First-principles data

TaNbB₂ (Amm2), +1% strain applied along the [100] axis
functional: DFT-PBEsol
cell parameter a: 3.180 angstrom
cell parameter along the b axis: 3.259 angstrom
lattice parameter c: 8.653 angstrom
density ρ: 10.94 g/cm³
mean nearest-neighbor separation: 2.146 angstrom
smallest first-neighbour distance of tantalum: 2.394 angstrom

alpha-BiFeO₃
functional: DFT-PBEsol
calculated band-gap energy: 0.8 eV

ZrNbO₄ (P-4m2)
functional: MACE-MPA-0 (machine-learned potential)
single-crystal elastic constant C11: 314.8 GPa
single-crystal elastic constant C12: 225.0 GPa
single-crystal elastic constant C13: 83.53 GPa
single-crystal elastic constant C33: 280.4 GPa
single-crystal elastic constant C44: -36.12 GPa

YSn₃ (Fm-3m)
functional: SevenNet-0 (machine-learned potential)
remark: without LO-TO splitting
highest phonon wavenumber at q = 0 (without LO–TO splitting): 80 cm^-1